Computed values

monoclinic hafnium oxide in #14, hafnium-site silicon complexed with interstitial copper, charge +2, spin 1/2, about C1 symmetry, nucleus: Cu with 5 O at 1.91 to 2.24 Å, 1 Si at 2.52 Å and 1 Hf at 2.74 Å, part of the defect and with the most spin; HSE (remark: not checked against measurements); quadrupole coupling eQVzz/h of ⁶³Cu 64.6 MHz; field-gradient asymmetry η 0.16
alpha-alumina in #167, aluminum-site gallium complexed with interstitial copper, charge 0, spin 1/2, about C3 symmetry, nucleus: Cu with 1 Ga at 2.10 Å, 6 O at 2.12 to 2.17 Å and 1 Al at 2.28 Å, part of the defect, 2.1 Å from the atom with the most spin; r²SCAN on HSE06 geometries (remark: not checked against measurements; this charge is never the stable one); quadrupole coupling eQVzz/h of ⁶³Cu -7.06 MHz